Calculations on Sc<sub>4</sub>AgLi<sub>3</sub>Se<sub>8</sub> (P-3m1, trigonal) with PET-OMAD-S (machine-learned potential) yield a Voigt–Reuss–Hill shear modulus of 27.91 GPa, a Hill Young's modulus E<sub>H</sub> of 70.95 GPa, an elastic tensor component C<sub>11</sub> of 105.2 GPa, an elastic tensor component C<sub>12</sub> of 37.00 GPa, an elastic tensor component C<sub>13</sub> of 25.95 GPa and an elastic tensor component C<sub>33</sub> of 82.30 GPa. Calculations on Cs2InBiI6 (R-3) with MS2 (remark: doubtful: it includes the strain energy of another functional's geometry) yield an enthalpy of formation of -1.07 eV atom⁻¹. Calculations on YCa<sub>3</sub>Te<sub>4</sub> (Cmmm, orthorhombic) with LDA yield a density of states N(E) averaged over approximately E<sub>F</sub> ± 0.2 eV of 0.289 states/eV per atom. With MACE-MPA-0 (machine-learned potential), we obtain for Pt4CuAl5 (P4/mmm) (remark: without LO-TO splitting) an ω<sub>max</sub>(Γ) of 331 cm^-1. Calculations on ScSeCl<sub>7</sub> (P1, triclinic) with rev-vdW-DF2 (remark: doubtful) yield an average electron effective mass of 3.52 mₑ. Calculations on C<sub>4</sub>Cl<sub>3</sub>CoO<sub>4</sub>Sn (R3, rhombohedral) with HSE06+D3 yield an a-axis length of 10.13 Å, a lattice parameter c of 9.259 Å, a ρ of 2.398 g/cm3 and a mean nearest-neighbour distance of 1.555 Å. Calculations on SC16 GaAs (Pa-3, cubic) with r²SCAN yield a longitudinal wave speed c<sub>L</sub> in a polycrystal of 4.859 km s⁻¹, a transverse wave speed c<sub>T</sub> in a polycrystalline solid of 2.973 km s⁻¹ and an elastic Debye temperature θ<sub>D</sub> of 353.7 K. Measurements on GaAs (F-43m) find a longitudinal speed of sound of 5.24 km/s and a transverse speed of sound of 3.35 km/s (300 K). Measurements on GaAs (zincblende, F-43m) find a Debye temperature of 345 K (0 K, from elastic constants). Calculations on zinc-blende CdS (F-43m) (+2% uniaxial strain along [110]) with r²SCAN yield a direction-averaged hole mass m<sub>h</sub> (harmonic mean) of 0.377 mₑ, a strain energy of 1.493 meV/atom and a uniaxial stress (tension positive) of 0.946 GPa. Experiment gives unstrained CdS (phase not stated) a hole mass of 0.8 m_e (weighted average). Calculations on MoSr<sub>2</sub>O<sub>5</sub> (C2, monoclinic) (on the lattice of Ca2MoO5) with HSE06+BSE yield a binding energy E<sub>b</sub> of the lowest-energy direct exciton of 1.943 eV, a lowest dipole-allowed exciton energy of 3.238 eV and a n<sub>BSE</sub>(589 nm) of 2.000. With HSE06, we obtain for Bi2GaSbTe6 (P1) (remark: doubtful) an average electron effective mass of 0.28 mₑ. With r²SCAN, we obtain for WTiCSi (R3m, rhombohedral) (+1.2% biaxial strain in the (0001) plane) an out-of-plane strain normal to (0001) of -1.320 %. With r2SCAN+D3(BJ), we obtain for ordered GaSe<sub>0.75</sub>S<sub>0.25</sub> (P6<sub>3</sub>mc, hexagonal) (at 6 GPa) a calculated min. direct gap of 1.715 eV. With PBEsol, we obtain for TaV3Ir2Co4 (Pmc21) a density of states N(E) averaged over approximately E<sub>F</sub> ± 0.4 eV of 0.962 states/eV per atom. Calculations on MnS<sub>2</sub> (Fmm2, orthorhombic) with r2SCAN+D3(BJ) yield a R at 589 nm of 29.44 %, a n at 589 nm of 2.840, an extinction coefficient κ (λ = 589 nm) of 1.164, a n at 193 nm of 1.411 and an extinction coefficient κ (λ = 193 nm) of 1.253. Measurements on MnS2 (hauerite, Pa-3) find a refractive index of 2.69 (single crystal, at 671 nm, lithium light). Calculations on IrNi12Ga3 (P4/mmm) with MACE-MPA-0 (machine-learned potential) yield a bulk modulus of 187 GPa. With PBEsol, we obtain for Na3AsS4 (Pmn21) a cell volume per atom of 26.9 A^3/atom. Calculations on Y<sub>4</sub>N<sub>2</sub>STe<sub>2</sub> (C2/m, monoclinic) (+1.6% uniaxial strain along [001]) with HSE06 yield a d<sub>max</sub> from Y to its first coordination shell of 2.339 Å and a ⟨ε<sub>⊥</sub>⟩ of -0.423 %. With rSCAN, we obtain for A15 Mo3Si (Pm-3n) (-3% uniaxial strain along [001]) (remark: doubtful) a density of states N(E) averaged over approximately E<sub>F</sub> ± 0.2 eV of 0.470 states/eV per atom. With r²SCAN, we obtain for BaSrPb4 (P2/m) a cell volume per atom of 36.6 A^3/atom. With LDA, we obtain for AlAgZr (P-62m, hexagonal) a calculated energy gap of 0.00 eV. With N12, we obtain for Mg2PN3 (Cmc21) (+1.5% uniaxial strain along [001], other dimensions held) a strong-absorption edge at α = 10 × 10⁴ cm⁻¹ of 5.175 eV, a R at 589 nm of 12.78 %, a n at 589 nm of 2.113, an extinction coefficient κ (λ = 589 nm) of 0.000, a n at 193 nm of 2.632 and an extinction coefficient κ (λ = 193 nm) of 0.992. With PET-OMat-S (machine-learned potential), we obtain for Co<sub>4</sub>WTi<sub>5</sub> (P4/mmm, tetragonal) an enthalpy of formation of -0.31 eV atom⁻¹. With SevenNet-l3i5 (machine-learned potential), we obtain for ZnMg<sub>2</sub>PbSe<sub>4</sub> (Pm, monoclinic) a bulk modulus of 39 GPa. Calculations on AuAg<sub>2</sub>K<sub>3</sub>As<sub>2</sub> (P2/c, monoclinic) with HSE06 yield a cell volume per atom of 28.4 A^3/atom.